Calculations on the reaction O-SiMe3* + BCl3 → O-BCl2* + SiMe3Cl (inhibitor's displacement; following O-H* + SiMe3(NMe2) → O-SiMe3* + HNMe2; the grafted Si is bonded to one O of the surface) on α-cristobalite SiO2(101) terminated by 4.9 non-geminal single silanol groups per nm² (in-plane supercell area 1.63 nm²) with ωB97M-V//r2SCAN+rVV10 (remark: not checked against measurements) yield an adsorption energy before reaction (negative if bound) of -0.69 eV, a reaction energy (from the separated reactants to the separated products) of -0.32 eV, a reaction energy (from the separated reactants to the adsorbed products, before desorption) of -0.90 eV and a desorption energy of the gaseous product of 0.58 eV.
With transition-state theory on r2SCAN+rVV10, we obtain for MoCl5 adsorbed on a full inhibitor layer of butyltrihydroxysilane (bound by Si(nBu)(OH)3 + OH* → SiC4H11O3* + H2O; 3.6 per nm²), less one molecule per cell, on amorphous Al2O3 with 7.2 OH/nm² (A = 1.11 nm², P = 10 Pa) (remark: not checked against measurements; one patch of a glass that a learned potential made; the reference layer relaxed to a lower form; the slab has a lower form; with estimated vibrations) a log10 of the equilibrium fractional coverage by the intact molecule, ignoring reactions (400 °C) of -3.7.
With r2SCAN + Boltzmann transport with a constant mean free path, we obtain for CaZn5 [P6/mmm] (r2SCAN-relaxed structure) (remark: not checked against measurements) a transverse orbital magnetoresistance Δρ/ρ (averaged over three axes, with field times mean free path at 100 T nm) of 2.5 %, a transverse orbital magnetoresistance Δρ/ρ (averaged over three axes, with field times mean free path at 1000 T nm) of 57 %, a longitudinal orbital magnetoresistance Δρ/ρ (averaged over three axes, with field times mean free path at 100 T nm) of 1.1 % and a longitudinal orbital magnetoresistance Δρ/ρ (averaged over three axes, with field times mean free path at 1000 T nm) of 17 %.
Calculations on the reaction O-Hf(NEtMe)3* + H2O → O-Hf(NEtMe)2(OH)* + HNEtMe (co-reactant's ligand exchange; following O-H* + Hf(NEtMe)4 → O-Hf(NEtMe)3* + HNEtMe; the grafted Hf is bonded to two O and one OH of the surface) on hydroxylated monoclinic HfO2(001) surface with a bridging OH density of 7.6 nm⁻² (in-plane supercell area 1.06 nm²) with r2SCAN+rVV10 yield a zero-point correction to the activation barrier (from the adsorbed state) of -0.10 eV, a zero-point correction to the transition-state energy (relative to the separated reactants) of 0.02 eV, a zero-point correction to the adsorption energy before reaction of 0.12 eV and a zero-point correction to the reaction energy (from the separated reactants to the separated products) of 0.07 eV.
With r²SCAN, we obtain for an O atom (bonded to 2 Ga and 2 Zn at 1.91 to 2.10 Å) in low-density amorphous structure of InGaZnO4 at 4.75 grams per cubic centimetre (quenched sample no. 5, free of defects) (remark: such values missed their lab check; a learned potential made the glass) a quadrupole coupling C_Q of ¹⁷O of -2.98 MHz and a field-gradient asymmetry η of 0.83.
With r2SCAN-D4//ωB97X-D3(BJ), we obtain for the gas-phase dissociative electron attachment e⁻ + LaOBr → LaBr + O⁻ (remark: not checked against measurements; a ground state's spin is unsure) a thermochemical threshold energy at 0 K of 6.19 eV.
Calculations on Be on Ga's site next to interstitial H in beta-Ga2O3 [C2/m] (charge 0, at a 4-fold site of Ga, Cs symmetry, local vibrational mode: the highest of 3, mainly a stretch of O-H) with r²SCAN yield an isotope shift of the harmonic wavenumber (D in place of the defect's H) of -1001.2 cm-1, a harmonic H/D wavenumber ratio (D in place of the defect's H) of 1.375 and an isotope shift of the harmonic wavenumber (¹⁸O in place of ¹⁶O at an O 0.97 Å from the defect's H) of -11.5 cm-1.
With r²SCAN, we obtain for ZrO2 [P42/nmc] (tetragonal structure, in tension along [001], other stresses relaxed) (remark: past the first instability in r2SCAN) a distance between the Zr-O neighbours that the load stretches most (at 20% tensile strain) of 2.813 Å and a distance between the Zr-O neighbours that the load stretches most (at 22.5% tensile strain) of 2.867 Å.
With r²SCAN, we obtain for C [Fd-3m] (tensile axis ∥ [100], all other σ_ij = 0) a strain energy (at 15% tensile strain) of 384.0 meV/atom, a strain energy (at 17.5% tensile strain) of 511.1 meV/atom, a strain energy (at 20% tensile strain) of 652.2 meV/atom, a strain energy (at 22.5% tensile strain) of 806.0 meV/atom, a strain energy (at 25% tensile strain) of 970.7 meV/atom and a strain energy (at 27.5% tensile strain) of 1144.9 meV/atom.
With harmonic transition-state theory on r2SCAN+rVV10//rev-vdW-DF2, we obtain for the dissociation step *CCCCC → *CCCC + *C on the (110) facet of Mo (remark: the same calculation in rev-vdW-DF2 missed its lab check on barriers) a log10 of the forward rate constant in s⁻¹ (200 °C) of 4.4, a log10 of the forward rate constant in s⁻¹ (300 °C) of 6.0, a log10 of the forward rate constant in s⁻¹ (400 °C) of 7.1 and a log10 of the backward rate constant in s⁻¹ (300 °C, per site at unit coverages) of -1.2.
Calculations on Si hopping between interstitial positions in Ta [P42/mnm] with optB86b-vdW on r2SCAN geometries (remark: the same calculation in r2SCAN missed its lab check) yield an energy of the highest saddle above the substitutional guest of 3.60 eV.
Calculations on one Cu atom on free-standing single-layer trigonal-prismatic (1H) MoS2 with one top-face S vacancy, at 4% biaxial tensile strain with HSE06+rVV10 on r2SCAN+rVV10 geometries (remark: the same calculation in r2SCAN+rVV10 missed its lab check; the top is a crossing of two electronic states) yield an energy relative to the free atom (at the transition state for passing through) of -1.39 eV and an energy relative to an adatom on the pristine sheet (at the transition state for passing through) of 0.60 eV.
With ωB97M-V//ωB97X-D3(BJ), we obtain for the gas-phase dissociative ionization e⁻ + CoCp(CO)(NH3) → CoCp(NH3) + CO⁺ + 2 e⁻ (remark: not checked against measurements; the double hybrid and the other functionals disagree; a ground state's spin is unsure) a thermochemical threshold energy at 0 K of 15.20 eV.
Calculations on a C–Au defect pair (C_Si–Au_Si) in Si (charge 0, spin 1/2, about Cs symmetry, nucleus: Si with 4 Si at 2.35 to 2.38 Å, 7.63 Å from the atom with the most spin, mean of 2 alike) with HSE (remark: the isotropic part lacks core polarization) yield an isotropic ²⁹Si hyperfine coupling a of -11.5 MHz and an axial ²⁹Si hyperfine coupling b (A∥ = a + 2b) of -2.10 MHz.
Calculations on Ti ad-cluster of 4 atoms on a freestanding MoS2 sheet one layer thick, lacking one in 16 of its top S atoms (lowest total energy among the structures sampled, no cluster-surface reaction) with r2SCAN+rVV10 (remark: this method missed its lab check; each separated part has a vacancy of its own; rests on an intact structure that is metastable against reacting with the surface; the program warned about an electronic state; the flat form isn't level) yield an energy to detach one atom as an isolated adatom of -1.22 eV.
With PBE0-D3(BJ)//ωB97X-D3(BJ), we obtain for gaseous Zr(OEt)⁻ (triplet, anion of: ethoxozirconium) (remark: the singlet is spin-contaminated, so the true gap is probably about twice this) an electronic energy of the singlet relative to the triplet of 0.26 eV.
Calculations on Al(C2H5)F2 on Al-terminated RuAl(100) with detailed balance with unit sticking on optB88-vdW//rev-vdW-DF2 (remark: the same calculation in rev-vdW-DF2 missed its lab check on binding energies) yield a log10 of the desorption rate constant in s⁻¹ (200 °C) of -8.5, a log10 of the desorption rate constant in s⁻¹ (300 °C) of -3.8 and a log10 of the desorption rate constant in s⁻¹ (400 °C) of -0.6.
With r2SCAN on r2SCAN+rVV10 geometries, we obtain for a Cl atom (bonded to Hf; one of 4 alike) of intact adsorbed HfCl4 on NH2- and NH-covered beta-phase Si3N4(10-10) (4.5 and 4.5 per nm², respectively) (adsorption density 0.76 nm⁻²) a Bader charge of Cl (ground state) of -0.64 e, a Bader charge of Cl (with the core hole, counting its charge) of 0.08 e, an adsorbate's gain of Bader electrons with the core hole (which overstates the charge transfer) of 0.14 and a range of the initial-state Cl 2p3/2 shifts over the like atoms (highest less lowest) of 0.31 eV.
Calculations on a Li substitutional on In (Li_In) in bixbyite In2O3 (charge -1, spin 1/2, on the In site with 6 O at a mean 2.19 Å, about C1 symmetry, nucleus: In with 6 O at 2.11 to 2.20 Å, 2.17 Å from the atom with the most spin) with DD-PBE0 on HSE06 geometries (remark: this charge is never the stable one; the isotropic part lacks core polarization) yield an isotropic ¹¹⁵In hyperfine coupling a of -109 MHz and an axial ¹¹⁵In hyperfine coupling b (A∥ = a + 2b) of -3.21 MHz.
With r²SCAN, we obtain for a Ga atom (bonded to 4 O; 3.64 Å from the defect) at an O vacancy holding two H (charge +2; as one H on metal and a hydroxyl; the missing O was bonded to 3 In and 1 Zn; nearest metals Zn at 1.8 Å, In at 2.1 Å, In at 2.4 Å, In at 2.4 Å and Ga at 3.8 Å) in amorphous phase of In-Ga-Zn-O with 2:1:1 cation stoichiometry (remark: such values missed their lab check; a learned potential made the glass) a quadrupole coupling C_Q of ⁷¹Ga of -12.3 MHz and a field-gradient asymmetry η of 0.37.
With r2SCAN-D4//ωB97X-D3(BJ), we obtain for gas-phase I⁺ formation via e⁻ + NI → N + I⁺ + 2e⁻ (remark: not checked against measurements) a thermochemical threshold energy at 0 K of 12.27 eV.
With r2SCAN+rVV10, we obtain for ruthenium (10-10) surface, bare before adsorption, with 4.4 × 10¹⁴ O atoms/cm² adsorbed (0.92 nm² slab cell) (remark: from a provisional projection; r2SCAN+rVV10's magnetism here may be an artefact) a mean ICOHP of the intact back bonds to Ru before the modification (surface Ru bonded to 1 O of the added atoms) of -1.61 eV and a mean ICOHP of the intact back bonds to Ru after the modification (surface Ru bonded to 1 O of the added atoms) of -1.46 eV.
Calculations on the gas-phase dissociative ionization e⁻ + OEt → MeCHO⁺ + H + 2 e⁻ (parent molecule: ethoxyl radical) with PBE0-D3(BJ)//ωB97X-D3(BJ) (remark: not checked against measurements; a structure keeps a stray imaginary mode) yield a thermochemical threshold energy at 0 K of 10.77 eV.
Calculations on interstitial H in a non-crystalline In-Ga-Zn mixed oxide (In:Ga:Zn = 1:2:1 by moles of metal) with DD-PBE0 (remark: a learned potential made the glass; not checked against measurements) yield a standard deviation over sites of the transition level (+1/-1, counting only the hydride at -1) of 0.25 eV.
Calculations on adsorbed S* on the (111) facet of Pt [Fm-3m] (S adsorbed in a threefold fcc hollow at the close-packed B step (triangular microfacet), coordinated to 2 edge and 1 terrace Pt, one adsorbate every 8.3 Å along the step, unreconstructed stepped (332) with 12.8 Å wide terraces) with GGA-PBEsol yield a height above the unrelaxed step edge of 1.50 Å, an offset from the unrelaxed step edge towards the lower terrace of -0.84 Å and a shortest S-Pt distance of 2.25 Å.
Calculations on the reaction Rh(Cp)* → Rh* + (Cp)* on Rh(111) precovered with 7.9 CO per nm² (slab cell with a surface area of 1.01 nm²) with RPBE//rev-vdW-DF2 (remark: this method puts whole depositions too far uphill) yield a reaction energy (each species adsorbed separately) of 1.68 eV.
With r2SCAN+rVV10, we obtain for the reaction Cr* + Hhfac(g) → Cr(hfac)* + H* (on O) at a top Cr atom (originally bonded to 5 O) on clean Cr2O3(01-12) (1.32 nm² slab cell) (remark: not checked against measurements) a reaction energy of the ligand's uptake of -3.17 eV.
With r2SCAN-D4//ωB97X-D3(BJ), we obtain for gaseous ZnH(OEt) (name: ethoxohydridozinc) (remark: not checked against measurements; the ion is at best metastable) an adiabatic electron affinity of 0.05 eV and an anion vertical detachment energy of 0.98 eV.
Calculations on gaseous PtH2⁻ (doublet, anion of: platinum dihydride) with ωB97X-D3(BJ) yield a zero-point energy of 0.272 eV.
Calculations on SiHN(C(CH3)(NCH3))(CH3) at the Si-terminated NiSi2 (111) surface with RPBE//rev-vdW-DF2 (remark: the same calculation in rev-vdW-DF2 missed its lab check) yield a formation energy (against CH4(g), NH3(g), SiH4(g) and H2(g)) of 5.18 eV.
With r2SCAN + Landauer transport, we obtain for the C11b MoSi2(110) / 11.3 N atoms per nm² / C11b MoSi2(110) junction (listed from the bottom up, close-packed rows parallel) (remark: this method missed its lab check on sharp joins of pure metals; an idealized interface; sensitive to the cell, as the crystal has few channels; a lower structure may exist) a specific resistance of 38.7 fΩ m², a mean electron reflection probability of 81.4 % and a Landauer conductance per area of 0.02104 ×10¹⁵ S/m².
Calculations on the reaction [C4H10O3P]* + Ru(tmm)(CO)3 → [C4H10O3P]Ru(tmm)(CO)2* + CO (Ru(tmm)(CO)3 = tricarbonyl(trimethylenemethane)ruthenium) at a full inhibitor layer of butylphosphonic acid (bound by BuPO3H2 → PC4H10O3* + ½ H2; 5.4 per nm²) on bare Cu(111) (1.48 nm² cell) with r2SCAN+rVV10 (remark: not checked against measurements; from a constrained structure, not a true saddle) yield a transition-state energy (relative to the separated reactants) of 5.45 eV and an activation barrier (from the adsorbed state) of 5.83 eV.